| Compound | System | Method | Remark | Co 2p3/2 BE shift from the substrate signal [eV] | Initial-state term of ΔEB(Co 2p3/2) relative to the substrate line [eV] | Co 2p3/2 final-state shift vs. the substrate line [eV] |
|---|---|---|---|---|---|---|
| bare Co(0001) slab | surface Co atom (bonded to H and 9 Co; level with the adsorbate-free surface's top heavy atom; one of 6 alike) beside the adsorbed product of the step SiH2* → SiH* + H* (earlier: SiH4 dissociates at its bond to H, then the fragment gives H to the face), at a coverage of 1.19/nm² | r2SCAN ΔSCF on r2SCAN+rVV10 geometries | its lab check passed, but had no case like this; the product may have lower forms; about the mean of a spin-split line | -0.01 | -0.02 | 0.01 |